Formula; Case; Theory; Remark; Result
HCl adsorbed on bare α-Al2O3(0001); coverage 0.73 per nm², reacted: split into Cl (on Al) and H (on O), 1 Cl-H bond opened; r²SCAN+rVV10; -; "net Bader charge on the adsorbate's original atoms -0.23 e; vacuum level shift on adsorption 0.66 eV"
dissociative electron capture by gaseous GaClBr to give GaCl⁻ and atomic bromine; -; ωB97M-V//ωB97X-D3(BJ); not checked against measurements; thermochemical threshold energy at 0 K 1.20 eV